{"formula": "PuGe3", "sg": "Pm-3m, No. 221", "xc": "PBEsol", "remark": "not the ground state", "bulk modulus [GPa]": 93}
{"formula": "TlNiInF6", "sg": "P312", "case": "on the lattice of TlNiGaF6", "xc": "CHGNet 0.3.0 (machine-learned potential)", "bulk modulus [GPa]": 34}
{"formula": "RuVCoGa", "sg": "F-43m", "xc": "MACE-MPA-0 (machine-learned potential)", "bulk modulus [GPa]": 212}
{"formula": "Ti3CrAl2C2", "sg": "P3m1, No. 156", "xc": "SevenNet-0 (machine-learned potential)", "bulk modulus [GPa]": 151}
{"formula": "NiCoSn4", "sg": "I422", "xc": "PET-OMat-S (machine-learned potential)", "bulk modulus [GPa]": 90}
{"formula": "KLiWO4", "sg": "I-4", "xc": "PET-OMat-S (machine-learned potential)", "bulk modulus [GPa]": 24}
{"formula": "cesium hexafluoroiodate(V)", "sg": "R-3m, No. 166", "xc": "PET-MAD-S 1.6 (machine-learned potential)", "bulk modulus [GPa]": 13}
{"formula": "RuRhCo6", "sg": "Pmm2, No. 25", "xc": "MACE-MPA-0 (machine-learned potential)", "bulk modulus [GPa]": 208}
{"formula": "Ni3CuAl2", "sg": "P3m1, No. 156", "xc": "r2SCAN", "bulk modulus [GPa]": 164}
{"formula": "GaAl4P2As3", "sg": "R3m", "xc": "SevenNet-l3i5 (machine-learned potential)", "bulk modulus [GPa]": 71}
{"formula": "Ti6SnBi2", "sg": "P-62m, No. 189", "case": "in the unit cell of Zr6SnBi2", "xc": "r2SCAN", "bulk modulus [GPa]": 35}
{"formula": "CsKCa2P2", "sg": "P4mm, No. 99", "xc": "PBEsol", "bulk modulus [GPa]": 25}
{"formula": "SrPb2Te3", "sg": "P-3m1, No. 164", "case": "in the unit cell of SrSn2Te3", "xc": "HSE06", "bulk modulus [GPa]": 47}
{"formula": "ZrCu4Mg", "sg": "F-43m", "xc": "PBEsol", "bulk modulus [GPa]": 131}
{"formula": "double perovskite cesium sodium indium chloride", "xc": "r2SCAN", "bulk modulus [GPa]": 23}
{"formula": "Co6PtPd", "sg": "Cm", "xc": "EAM (force field)", "bulk modulus [GPa]": 189}
{"formula": "Fe2CrCSn", "sg": "P4/mmm, No. 123", "xc": "r2SCAN", "bulk modulus [GPa]": 136}
{"formula": "Sr2MgAg4Ga3", "sg": "P-4m2, No. 115", "xc": "PET-OMAD-S (machine-learned potential)", "bulk modulus [GPa]": 56}
{"formula": "La3Pt2AuIn3", "sg": "P-62m, No. 189", "xc": "r2SCAN", "bulk modulus [GPa]": 88}
{"formula": "Ga3Al3P4Sb2", "sg": "P3m1, No. 156", "case": "in the unit cell of Ga3Al3P4As2", "xc": "PET-OMAD-S (machine-learned potential)", "bulk modulus [GPa]": 94}
{"formula": "TiPd2O6", "sg": "P-31m, No. 162", "case": "in the unit cell of ZrPd2O6", "xc": "r2SCAN", "bulk modulus [GPa]": 153}
{"formula": "NaSbTe2", "sg": "R3m, No. 160", "xc": "PBEsol", "bulk modulus [GPa]": 31}
{"formula": "YTiH6", "sg": "Fm-3m, No. 225", "xc": "SevenNet-l3i5 (machine-learned potential)", "bulk modulus [GPa]": 54}
{"formula": "TiTa2Mo", "sg": "F-43m, No. 216", "xc": "PET-OMat-S (machine-learned potential)", "bulk modulus [GPa]": 172}
{"formula": "BaPbAu2As2", "sg": "P-3m1, No. 164", "xc": "PET-OMat-S (machine-learned potential)", "bulk modulus [GPa]": 56}
{"formula": "Pd2F5", "sg": "C2/c", "xc": "PET-OMat-S (machine-learned potential)", "bulk modulus [GPa]": 48}
{"formula": "GaAlPSb", "sg": "Pmc21, No. 26", "case": "in the unit cell of GaAlAsSb", "xc": "PET-OMat-S (machine-learned potential)", "bulk modulus [GPa]": 43}
{"formula": "potassium oxide", "sg": "Pnma, No. 62", "xc": "r2SCAN", "bulk modulus [GPa]": 30}
{"formula": "SrTa7O9", "sg": "P4/mmm", "xc": "r2SCAN", "bulk modulus [GPa]": 237}
{"formula": "Mo2Ag2CoAl3", "sg": "P4mm, No. 99", "xc": "EAM (force field)", "bulk modulus [GPa]": 97}
{"formula": "Mg6S5Se", "sg": "C2/m", "xc": "PBEsol", "bulk modulus [GPa]": 76}
{"formula": "TaZr4W5", "sg": "P4/mmm", "xc": "PET-MAD-S 1.6 (machine-learned potential)", "bulk modulus [GPa]": 137}